Within DFT (PBEsol), Al3FeCo2Ni2 in I4mm is found to have a density of states within about 0.4 eV of the Fermi energy of 0.625 states/eV per atom, a spin polarization around the Fermi energy of -25.11 %, a maximum site-projected spin moment of 2.762 μ_B and a ΔH_mix relative to Fe2CoNi (P4/mmm) and Al2CoNi (P4/mmm) of -6.928 meV atom⁻¹.

A neutral Si-site vacancy (VSi) (next to 5 Pd and 4 Pt) in orthorhombic PdPtSi in Amm2, #38 (36 atoms per supercell) was studied in DFT (PBEsol), where its density of states within about 0.4 eV of the Fermi energy equals 0.318 states/eV per atom.

A neutral N interstitial in Ta6O in C2/m (28-atom cell) was studied in DFT (PBEsol), where its density of states within about 0.4 eV of the Fermi energy equals 0.522 states/eV per atom.

Ni substituting for Fe in Cr3Fe3Ir2 in P-6m2 (1 in 9) was studied in r2SCAN+SOC, where its density of states within about 0.4 eV of the Fermi energy equals 0.977 states/eV per atom.

A neutral O-site vacancy (VO) (next to 1 Hf and 1 Nb) in tetragonal Ba2HfNbO6 in P4/mmm, #123 (30 atoms per supercell) was studied in DFT-LDA, where its density of states within about 0.4 eV of the Fermi energy equals 0.265 states/eV per atom.

N incorporated on the C sublattice (NC) in rhombohedral CHf2O in R-3m, #166 (14.3% N substitution) was studied in DFT-LDA, where its density of states within about 0.4 eV of the Fermi energy equals 0.276 states/eV per atom.

monoclinic Si4TaW in C2/m, #12 was studied in DFT (PBE), where its density of states within about 0.4 eV of the Fermi energy equals 0.250 states/eV per atom.

B incorporated on the C sublattice (BC) in rhombohedral CMgNi3 in R-3m, #166 (substituted fraction x = 1/7) was studied in r2SCAN meta-GGA (remark: doubtful), where its density of states within about 0.4 eV of the Fermi energy equals 0.646 states/eV per atom.

Within DFT (PBE), C incorporated on the N sublattice (CN) (next to 3 Mg and 2 Sn) in hexagonal magnesium tin nitride in P-6m2, #187 (substituted fraction x = 1/16) (remark: doubtful) is found to have a density of states within about 0.4 eV of the Fermi energy of 0.190 states/eV per atom.

Within PBE+SOC, In substituting for Si (site 3 of 4) in HfZrTi2Si4 in Pm (25% In) is found to have a density of states within about 0.4 eV of the Fermi energy of 0.512 states/eV per atom.

Ge substituting for N in AcN in P63mc (1 in 24) was studied in r2SCAN+D3(BJ), where its density of states within about 0.4 eV of the Fermi energy equals 0.271 states/eV per atom.

tetragonal Al2Cd in I4/mmm, #139 was studied in DFT (PBE), where its density of states within about 0.4 eV of the Fermi energy equals 0.413 states/eV per atom.

Within MS2, thiospinel iron thioindate is found to have a density of states within about 0.4 eV of the Fermi energy of 0.326 states/eV per atom, a spin polarization around the Fermi energy of -97.81 % and a maximum site-projected spin moment of 3.378 μ_B.

Within DFT (PBEsol), a neutral single vacancy (VAg) in hcp elemental silver in P63/mmc, #194 (36 atoms per supercell) (remark: doubtful) is found to have a density of states within about 0.4 eV of the Fermi energy of 0.297 states/eV per atom.

LuH2 in I4/mmm (under -2% of biaxial strain in the (001) plane) was studied in WC, where its density of states within about 0.4 eV of the Fermi energy equals 0.191 states/eV per atom.

Pb incorporated on the Mg sublattice (PbMg) in η-MgZn2 in P63/mmc, #194 (substituted fraction x = 1/12) was studied in r2SCAN meta-GGA, where its density of states within about 0.4 eV of the Fermi energy equals 0.249 states/eV per atom.

Within DFT-LDA, a neutral Se antisite on the Ta site (SeTa) in hexagonal Se4TaW in P-6m2, #187 (24 atoms per supercell) is found to have a density of states within about 0.4 eV of the Fermi energy of 0.222 states/eV per atom.

Within GFN1-xTB (tight binding), Cl incorporated on the S sublattice (ClS) (3-fold site) in Mo6S8Sn Chevrel phase (substituted fraction x = 1/16) is found to have a density of states within about 0.4 eV of the Fermi energy of 0.506 states/eV per atom.

triclinic CrMoN6W4 in P1, #1 was studied in DFT (PBE), where its density of states within about 0.4 eV of the Fermi energy equals 0.518 states/eV per atom, its spin polarization around the Fermi energy equals 10.97 %, its maximum site-projected spin moment equals 1.820 μ_B and its ΔH_mix relative to W2MoN3 (Cm) and W2CrN3 (Cm) equals -3.618 meV atom⁻¹.

Within RPBE, Al incorporated on the Cd sublattice (AlCd) in rhombohedral cadmium tin diarsenide in R-3m, #166 (substituted fraction x = 1/7) is found to have a density of states within about 0.4 eV of the Fermi energy of 0.483 states/eV per atom.

A neutral Se antisite on the S site (SeS) (site 3 of 3) in trigonal S3SeZr2 in P3m1, #156 (24 atoms per supercell) was studied in PBE+D3(BJ), where its density of states within about 0.4 eV of the Fermi energy equals 0.229 states/eV per atom.

Zr incorporated on the Hf sublattice (ZrHf) (next to 6 C) in rhombohedral CHf2N in R-3m, #166 (-0.5% biaxial strain in the (0001) plane (cubic {111}), 25% Zr substitution) was studied in LAK, where its density of states within about 0.4 eV of the Fermi energy equals 0.220 states/eV per atom.

Pb incorporated on the Sb sublattice (PbSb) (5-fold site) in orthorhombic thorium diantimonide in Cmme, #67 (1-in-16 doping, with +1.5% equibiaxial strain parallel to (110)) was studied in DFT (PBEsol), where its density of states within about 0.4 eV of the Fermi energy equals 0.517 states/eV per atom.

Within revTPSS, Ca incorporated on the Y sublattice (CaY) in L12 yttrium trialuminide in Pm-3m, #221 (25% Ca substitution) is found to have a density of states within about 0.4 eV of the Fermi energy of 0.319 states/eV per atom.

A neutral interstitial O atom (O_i) in orthorhombic MoSi6Ti2 in C222, #21 (36 atoms per supercell) was studied in DFT (PBEsol), where its density of states within about 0.4 eV of the Fermi energy equals 0.320 states/eV per atom.

Within DFT (PBEsol), a neutral Y self-interstitial (Y_i) in hcp yttrium (36 atoms per supercell) is found to have a density of states within about 0.4 eV of the Fermi energy of 1.524 states/eV per atom.

Within r2SCAN+rVV10, Ta incorporated on the W sublattice (TaW) in orthorhombic B4ThW in Cmmm, #65 (substituted fraction x = 1/4) is found to have a density of states within about 0.4 eV of the Fermi energy of 0.229 states/eV per atom.

MnP-type palladium monosilicide was studied in PBEsol+SOC, where its density of states within about 0.4 eV of the Fermi energy equals 0.290 states/eV per atom.

Within r2SCAN meta-GGA, tetragonal La2MgNi2 in P4/mbm, #127 is found to have a density of states within about 0.4 eV of the Fermi energy of 0.726 states/eV per atom.

A neutral interstitial O atom (O_i) in germanium (32 atoms per supercell) was studied in DFT (PBE), where its density of states within about 0.4 eV of the Fermi energy equals 0.028 states/eV per atom.

Within DFT (PBE), Zn incorporated on the Pt sublattice (ZnPt) (next to 8 Al, 2 Cu, 1 Ni and 3 Pt) in monoclinic Al4CuNiPt2 in C2, #5 (substituted fraction x = 1/8) is found to have a density of states within about 0.4 eV of the Fermi energy of 0.291 states/eV per atom.

Within DFT-LDA, Zr incorporated on the Hf sublattice (ZrHf) in rhombohedral C2HfTa in R-3m, #166 (substituted fraction x = 1/7) is found to have a density of states within about 0.4 eV of the Fermi energy of 0.267 states/eV per atom.